Simulation summary

Tc3Zr on amorphous HfSiO4; r2SCAN meta-GGA (remark: a learned potential made the glass; this method failed a lab check: effective work function on HfO₂); Φ_m,eff 4.239 eV
crystalline ZrC on an a-HfO2 substrate, with 7 O/nm² at the interface; r2SCAN meta-GGA (remark: a learned potential made the glass; this method failed its lab check); Φ_m,eff 3.720 eV
Al3Hf on amorphous ZrO2; r2SCAN meta-GGA (remark: a learned potential made the glass; this method failed a lab check: effective work function on HfO₂); Φ_m,eff 3.685 eV
crystalline HfZrN2 on an a-Al2O3 substrate, with 4.5 O/nm² at the interface; r2SCAN meta-GGA (remark: a learned potential made the glass; this method failed its lab check); Φ_m,eff 4.190 eV
largely disordered BeW on an a-HfSiO4 substrate, with 2 O/nm² at the interface; r2SCAN meta-GGA (remark: a learned potential made the glass; this method failed its lab check); Φ_m,eff 4.199 eV
largely disordered Hf3Ca on an a-HfO2 substrate, with 4.5 O/nm² at the interface; r2SCAN meta-GGA (remark: a learned potential made the glass; this method failed its lab check); Φ_m,eff 3.410 eV
largely disordered LuZn on an a-Al2O3 substrate, with 4.5 O/nm² at the interface; r2SCAN meta-GGA (remark: a learned potential made the glass; this method failed its lab check); Φ_m,eff 3.463 eV
crystalline Mo3Cu on an a-ZrO2 substrate, with 4.5 O/nm² at the interface; r2SCAN meta-GGA (remark: a learned potential made the glass; this method failed its lab check); Φ_m,eff 4.180 eV
crystalline Pt3Ni on an a-ZrO2 substrate; r2SCAN meta-GGA (remark: a learned potential made the glass; this method failed its lab check); Φ_m,eff 5.097 eV
crystalline Rh on an a-ZrO2 substrate, with 7 O/nm² at the interface; r2SCAN meta-GGA (remark: a learned potential made the glass; this method failed its lab check); Φ_m,eff 5.990 eV
largely disordered AlPb on an a-ZrO2 substrate, with 2 O/nm² at the interface; r2SCAN meta-GGA (remark: a learned potential made the glass; this method failed its lab check); Φ_m,eff 3.888 eV
crystalline Ti3HfN4 on an a-HfO2 substrate; r2SCAN meta-GGA (remark: a learned potential made the glass; this method failed its lab check); Φ_m,eff 3.607 eV
crystalline TaN on an a-Al2O3 substrate; r2SCAN meta-GGA (remark: a learned potential made the glass; this method failed its lab check); Φ_m,eff 4.647 eV
largely disordered RuZr on an a-HfO2 substrate, with 2 O/nm² at the interface; r2SCAN meta-GGA (remark: a learned potential made the glass; this method failed its lab check); Φ_m,eff 3.880 eV
Ir3Y on an a-SiO2 substrate; r2SCAN meta-GGA (remark: a learned potential made the glass); Φ_m,eff 3.849 eV; work function of the metal surface exposed by separating the interface 3.057 eV; work of adhesion W_ad for rigid separation 1.489 J/m²
crystalline CdW on amorphous ZrO2; r2SCAN meta-GGA (remark: a learned potential made the glass; this method failed its lab check); Φ_m,eff 3.648 eV